Simulation summary

Compound & Symmetry & System & Theory & Remark & Result \\
\hline
CrMoN2 & P3m1 & 2 + 2 superlattice & SevenNet-0 (machine-learned potential) & - & modulus of rigidity (Hill average) 65.75 GPa; modulus of elasticity (Hill average) 184.2 GPa; maximum phonon frequency at Γ (simulation cell) 632.6 cm-1 \\
InGaS2 & - & sheet, two layers, parallel, S over a deeper S & HSE06+D3(BJ) & doubtful & ionization energy 6.17 eV \\
MnS2 & - & atomically thin sheet & r2SCAN & not the ground state & conduction band minimum below the vacuum level 5.50 eV \\
BiSbSeTe2 & - & atomically thin sheet, two monolayers stacked with a 180° twist, tellurium above tellurium & PBE+D3(BJ) & - & unit-cell edge length a 4.225 Å; average nearest-neighbor distance 2.978 Å; thickness excluding van der Waals radii 17.40 Å; distance between the centres of the two layers 10.04 Å \\